Computed values

At the DFT-LDA level, ordered Ca2AsBr0.5I0.5 (R-3m, No. 166) shows a calculated E_g of 1.4 eV.